Computed values

* RhIn2 [P-62m]: r2SCAN cell volume per atom 19.1 Å3/atom
* Co3Ag [Pmmn]: PBEsol cell volume per atom 12.1 Å3/atom
* Ag2Al6As3PTe4 [Fmm2]: PET-OMat-S (machine-learned potential) cell volume per atom 26.9 Å3/atom
* NiAl5 [P4/mmm]: r2SCAN+rVV10 cell volume per atom 14.5 Å3/atom
* TiTaPtAl3 [Amm2]: r2SCAN cell volume per atom 15.6 Å3/atom
* BaPbIn4O8 [P2/m]: MACE-MPA-0 (machine-learned potential) cell volume per atom 17.0 Å3/atom
* ZrUS2Se2 [Pmn21]: MACE-MPA-0 (machine-learned potential) cell volume per atom 20.2 Å3/atom
* ordered Mg2RuAl0.75In0.25 [Imm2]: PBEsol cell volume per atom 17.8 Å3/atom
* Sc3RhCo2 [P4/mmm]: PBEsol cell volume per atom 15.1 Å3/atom
* Ba2Pt2In [C2/c]: r2SCAN cell volume per atom 27.6 Å3/atom
* KSrCaBiO5 [Imm2]: HSE06 cell volume per atom 16.1 Å3/atom
* Y2SbTe [P4/mmm]: r2SCAN cell volume per atom 29.5 Å3/atom